Computed values

r2SCAN+rVV10 predicts that Mo(110) on In2O3(110) (bixbyite structure) (remark: this method failed a lab check: a work of adhesion's change between two substrates) has a W_sep of 2.50 J m⁻², a work of adhesion (limited to the metal's work of cohesion) of 2.50 J m⁻² and a contact angle of 105 degrees.

r2SCAN+rVV10 with HSE06 band edges gives Sb₂Te₂Se (0001) covered by t-ZrO₂ (101) a valence band offset ΔE_v (positive if lower in Sb₂Te₂Se) of -3.40 eV and a conduction band offset ΔE_c (positive if lower in Sb₂Te₂Se) of 2.08 eV.

r2SCAN+rVV10 with HSE06 band edges predicts that TiO₂ (100) [P4₂/mnm] covered by GdNbO₄ (010) (remark: 4f levels left out) has a valence band offset ΔE_v (positive if lower in TiO₂) of -0.500 eV and a conduction band offset ΔE_c (positive if lower in TiO₂) of 1.31 eV.

r2SCAN+rVV10 gives Ta₂C (01-11)/SrS (100) a shortest interatomic distance across the interface of 2.64 Å and a potential step due to the interface dipole of 2.56 eV.